RPBE run on As atom with a dangling bond and two back bonds to Ga near the boundary between Al2O3 and As-terminated (001) GaAs, 0.7 Å into the GaAs from interface 1, the upper As-terminated (001) face of GaAs against Al2O3, total charge 0, reaction: among the atoms of As• + NH3, a step that breaks As-As, Al-N and N-H and forms As-N, As-H and Al-N (remark: one path at one site in one model; not checked against measurements) finished: energy of the initial state relative to the neutral dangling bond alone and NH3 in the gas = 0.36 eV, energy of the final state relative to the neutral dangling bond alone and NH3 in the gas = 1.08 eV